formula  symmetry  case  theory  remark  result
rhombohedral CaIrGaAl  R3m, no. 160  neutral Al vacancy, 52-atom cell  HSE06  -  near-Fermi-level density of states (DOS, window half-width ≈ 0.4 eV) 0.332 states/eV per atom
Ca3Ga4Al2  C2/m  neutral Al-on-Ca antisite (13-fold site), 27-atom cell  TM  -  near-Fermi-level density of states (DOS, window half-width ≈ 0.4 eV) 0.402 states/eV per atom
Sr2PdAg3Ga4  P-4m2  -  r²SCAN  -  near-Fermi-level density of states (DOS, window half-width ≈ 0.4 eV) 0.473 states/eV per atom
tetragonal TaNbSi2P2  P4mm, no. 99  neutral Ta vacancy, 24-atom cell  SCAN  -  near-Fermi-level density of states (DOS, window half-width ≈ 0.4 eV) 0.235 states/eV per atom
trigonal HfPtPd2Te8  P3m1, no. 156  neutral Te vacancy (site 7 of 8), 36-atom cell  MS-B86bl  -  near-Fermi-level density of states (DOS, window half-width ≈ 0.4 eV) 0.447 states/eV per atom
monoclinic Ba2Pt8As  Cm, no. 8  -  r²SCAN+SOC  -  near-Fermi-level density of states (DOS, window half-width ≈ 0.4 eV) 0.515 states/eV per atom
tetragonal Np2Pt2In  P4/mbm, no. 127  substitutional Hf on the Np site, 1 in 12  GGA-PBEsol  not the ground state  near-Fermi-level density of states (DOS, window half-width ≈ 0.4 eV) 2.514 states/eV per atom; degree of spin polarisation around E_F 75.28 %; net spin magnetic moment per cell 39.84 μ_B; largest atomic spin magnetic moment 3.263 μ_B
Sc2ZrTi3Mn2P4  Cm  -  GGA-PBEsol  -  near-Fermi-level density of states (DOS, window half-width ≈ 0.4 eV) 0.650 states/eV per atom; degree of spin polarisation around E_F 11.78 %; largest atomic spin magnetic moment 3.053 μ_B; energy of mixing ΔE_mix (reference states: Sc2Zr3Ti3P4 and Sc2Ti3Mn3P4, both in space group Pmm2) 8.079 meV atom⁻¹